crystal, symmetry, case, method, ²⁷Al C_Q [MHz], net unpaired spin inside the atomic Voronoi polyhedron [electrons]
aluminum nitride, -, "Ta_{Al}, charge +1, spin 1/2, about Cs symmetry, nucleus: Al with 4 N at 1.87 to 1.89 Å, 3.22 Å from the atom with the most spin, mean of 2 alike", PBEsol on HSE06 geometries, -3.02, 0.011
α-Al2O3, R-3c, "Mg on Al's site next to N on O's site, charge +3, spin 1/2, about C1 symmetry, nucleus: Al with 6 O at 1.84 to 1.97 Å, 2.73 Å from the atom with the most spin", r²SCAN on HSE06 geometries, 3.12, 0.008